Calculated properties

crystal; space group; case; functional; remark; result
VTi2Si3C6; P3m1, no. 156; uniaxially strained by -1% along [11-20]; hybrid DFT (HSE06); -; calculated VBM–CBM gap 0.00 eV
Cu3NbS3Se; R3m; -; DFT (LDA); doubtful: it includes the strain energy of another functional's geometry; enthalpy of formation -0.61 eV/atom
Pd5Cu3; P4/mmm, no. 123; +0.75% shear, axes [100] and [001]; r2SCAN+SOC; -; DOS within ~0.2 eV of EF 0.915 states/eV per atom
AuGaS2; P42/m; -; DFT (PBEsol); -; electron effective mass 0.99 m0